formula, symmetry, system, method, "mean in-plane stress, positive in tension [GPa]"
MnCo7, Fm-3m, +2% biaxial strain in the (001) plane, DFT-PBEsol, 4.612